At the LAK on r2SCAN geometries level, an O atom (bonded to 1 In, 1 Ga and 1 Zn; 3.85 Å from the defect) at an O vacancy holding two H (charge +2; as one H on metal and a hydroxyl; the missing O was bonded to 3 In and 1 Zn; nearest metals Zn at 1.7 Å, In at 2.2 Å, In at 2.3 Å, In at 2.5 Å and Zn at 3.0 Å) in amorphous InGaZnO4 (remark: such values missed their lab check; a learned potential made the glass) shows an oxygen-17 quadrupolar coupling C_Q of 3.93 MHz.